Simulation summary

When Cr<sub>7</sub>P<sub>6</sub>O<sub>24</sub> [P-1, #2] (transition: Néel) is calculated with HSE06 fit to orders, the Curie-Weiss temperature from HSE06 energy mapping is -95 K.
When La2Co2O3Te2 [I4/mmm] (transition: Néel) is calculated with HSE06 fit to orders, the Curie-Weiss temperature from HSE06 energy mapping is -194 K.